First-principles data

compound, system, functional, remark, quadrupole interaction constant C_Q of the ⁷¹Ga nucleus [MHz], electric-field-gradient (EFG) asymmetry η
glassy InGaZnO4, "Ga atom (neighbours O at 1.85, 1.85 and 1.86 Å; H at 1.61 Å; nearest metal Zn at 2.81 Å; 1.61 Å from the defect) at an O vacancy holding one H (charge +1; as H on metal; the missing O was bonded to 2 Ga and 2 Zn; nearest metals Zn at 1.7 Å, Ga at 1.7 Å, Ga at 2.3 Å, Zn at 2.6 Å and Zn at 3.6 Å)", LAK on r²SCAN geometries, such values missed their lab check; a learned potential made the glass, -11.0, 0.86